Simulation summary

perovskite NiCaH3, compare: mixture
functional: LDA against the same mixture
energy above the competing phase assemblage in the local-density approximation: -51 meV per atom